Computed values

m-HfO₂ (110) slab in vacuum (P21/c, 8 cation layers), H₂O adsorbed on both faces, 1 per 38 Å² on each
functional: r²SCAN+rVV10
remark: not checked against measurements; sensitive to the arrangement of H
magnitude of the difference between its faces' vacuum levels: 0.00 eV
change in ionisation energy from the bare film (from the bulk band edge, mean of both faces): 0.73 eV

a free-standing (101) film of 5 cation layers cut from tetragonal (P42/nmc) ZrO2, indexed on a 3.6 × 3.6 × 5.2 Å cell, with 1 HCl taken up on each face per 45 Å² cell
functional: LDA on r²SCAN+rVV10 geometries
remark: not checked against measurements; sensitive to the arrangement of H
magnitude of the difference between its faces' vacuum levels: 0.01 eV

vacuum-separated Hf₀.₅Zr₀.₅O₂ (112) slab containing 8 cation planes and constructed from the tetragonal structure (space group P42/nmc), indices in the a, b, c = 3.6, 3.6, 5.2 Å setting, Hf/Zr alternating plane by plane, after adsorption of 1 H₂O per side per 37 Å² cell
functional: LDA on r²SCAN+rVV10 geometries
remark: not checked against measurements; it may have no barrier to the lower form; sensitive to the arrangement of H; only metastable
magnitude of the difference between its faces' vacuum levels: 0.22 eV